Computed values

amorphous InGaZnO4 (cooled at 3 K/ps), O atom (bonded to 2 In and 2 Ga at 1.99 to 2.24 Å), defect-free, quenched sample 8
functional: r2SCAN
remark: such values missed their lab check; a learned potential made the glass; the sign means little, as η is near 1
¹⁷O quadrupole coupling constant (C_Q): -1.95 MHz
quadrupolar asymmetry: 0.93